DFT results

## FeAl (Imma), (110) surface, 9.6 Å film
r²SCAN+rVV10 results
net magnetic moment μ: 1.21 Bohr magnetons per atom

## WMo2Ru3 (P-6m2)
DFT (PBEsol) results
remark: without LO-TO splitting
top zone-centre optical mode: 235 1/cm

## Sr5Bi3O (Fmmm)
HSEsol results
remark: doubtful: the cell's symmetry or starting geometry may have kept it from a lower structure
density of states within about 0.4 eV of the Fermi energy: 0.243 states/eV per atom

## IrNi(001) slab (I41/amd), 11.2 Å thick film
r²SCAN+rVV10 results
calculated band gap: 0.00 eV

## TiAu2Al(110) slab (Fm-3m), 11.3 Å thick film
MACE-MPA-0 (machine-learned potential) results
surface energy: 1.07 J/m²

## C54 TiGe2(110) slab (Fddd), 6.5 Å thick film
DFT (r2SCAN) results
density of states within about 0.2 eV of the Fermi energy: 0.509 states/eV per atom

## Ba2LaTaO6 (R-3), Sc_{Ta}, 1/4 substitution
r²SCAN+rVV10 results
total spin magnetic moment of the cell: 2 μ_B
maximum local spin moment: 0.279 μ_B

## CdHgTe2, Zn_{Hg} in a sheet, 1/8 substitution
HSEsol results
IP: 6.03 eV

## Rb6TeSe5 (P31m)
DFT (PBEsol) results
formation energy per atom: -0.90 eV/atom

## Ta3W2Mo (Cmmm), (010) surface, 20.3 Å film
TASK results
work function Φ: 4.49 eV

## Hf4ZrS10 (P-3m1), V_{S}^{0} (site 2 of 5), 60-atom supercell, referenced to the pure elements
HSE06+D3(BJ) results
remark: doubtful: it includes the strain energy of another functional's geometry
defect formation energy: 5.01 eV

## BaSb (P-62m), V_{Ba}^{0} (site 2 of 2), supercell size: 36 atoms
DFT (r2SCAN) results
remark: doubtful
total spin magnetic moment of the cell: 0.268 μ_B
maximum local spin moment: 0.170 μ_B

## Rb2Te5 (C2/m)
DFT (PBEsol) results
V/N: 37.8 Å³/atom

## HfZrMoRh (P4mm), Pd_{Rh}, 1/8 substitution
HSE12 results
density of states within about 0.4 eV of the Fermi energy: 0.544 states/eV per atom

## Ga2AlB2As5(11-20) slab (R3m), 3.7 Å thick film
GAM results
IP: 5.24 eV

## GaB2As2Sb (Imm2), (100) surface, 5.3 Å film
hybrid DFT (HSE06) results
remark: doubtful
electron affinity: 4.88 eV

## Co6Pd (I4/mmm), (100) surface, 3.8 Å film
DFT (r2SCAN) results
density of states within about 0.2 eV of the Fermi energy: 0.938 states/eV per atom
spin polarization near EF: -68.21 %
maximum local spin moment: 2.157 μ_B

## MgS2C2O6F6 (R-3)
vdW-DF2 results
remark: doubtful
harmonic average of the effective mass of holes over crystal directions: 8.890 mₑ

## RbKAuP (Amm2), S substituting for P (6-fold site), 1 in 8
hybrid DFT (HSE06) results
calculated largest eigenvalue gap in the neighborhood of the Fermi level: 1.343 eV
calculated gap between the highest occupied and lowest unoccupied levels: 0.000 eV

## PtAuB2 (F222)
DFT (PBEsol) results
density of states within about 0.4 eV of the Fermi energy: 0.293 states/eV per atom

## ScTe4, (100) film, about 13 Å thick
hybrid DFT (HSE06) results
remark: doubtful: this k-mesh is coarse for a metal
IP: 5.27 eV

## CrFe4Rh (F-43m), neutral Rh vacancy, 24-atom cell
mBEEF results
density of states within about 0.4 eV of the Fermi energy: 1.001 states/eV per atom
spin polarization near EF: -4.53 %
total spin magnetic moment of the cell: 59.63 μ_B
maximum local spin moment: 3.273 μ_B

## TiNbO4 (Cm), N_{O} (site 7 of 9), 8.33% N-doped
vdW-DF3-opt2 results
remark: doubtful: the result may have an error that comes from the set-up or the analysis
density of states within about 0.4 eV of the Fermi energy: 0.488 states/eV per atom

## Ga4AlP3As2 (R3m)
r²SCAN+SOC results
remark: doubtful: it includes the strain energy of another functional's geometry
formation energy per atom: -0.53 eV/atom